Computed values

Within vdW-DF2, SeEt2 adsorbed on bare Cu(111) (coverage 1.14 per nm², intact) is found to have a closest bonding distance of adsorbate Se to surface Cu of 2.68 Å.